Computed values

PBEsol predicts that InGa2N2As in P3m1 (+3.6% biaxial strain in the (10-10) plane, other dimensions held) (remark: without LO-TO splitting) has a maximum zone-center phonon frequency (no LO-TO splitting) of 572 1/cm.
PET-OMat-S (machine-learned potential) gives CaRu2Sb2 in I4/mmm, No. 139 (lattice fixed to that of LaRu2Sb2) (remark: without LO-TO splitting) a maximum zone-center phonon frequency (no LO-TO splitting) of 242 1/cm.
PBEsol gives ruthenium diboride (RuB2) in Pmmn, No. 59 (remark: without LO-TO splitting) a maximum zone-center phonon frequency (no LO-TO splitting) of 836 1/cm.
PBEsol predicts that AgAlSe2O8 in C2/m, No. 12 (remark: without LO-TO splitting) has a maximum zone-center phonon frequency (no LO-TO splitting) of 927 1/cm.
r2SCAN predicts that HfV2Rh9 in P-3m1, No. 164 (+1.6% biaxial strain parallel to (0001), zero out-of-plane strain) (remark: without LO-TO splitting) has a maximum zone-center phonon frequency (no LO-TO splitting) of 248 1/cm.
PBEsol predicts that MgFe2SiP in I4mm (on the lattice of CdFe2SiP) (remark: without LO-TO splitting) has a maximum zone-center phonon frequency (no LO-TO splitting) of 461 1/cm.
rVV10 predicts that Mo4S7Se in Cm (remark: without LO-TO splitting) has a maximum zone-center phonon frequency (no LO-TO splitting) of 441 1/cm.
PET-OMAD-S (machine-learned potential) predicts that W3Ta8Mo in Immm (at 4 GPa) (remark: without LO-TO splitting) has a maximum zone-center phonon frequency (no LO-TO splitting) of 221 1/cm.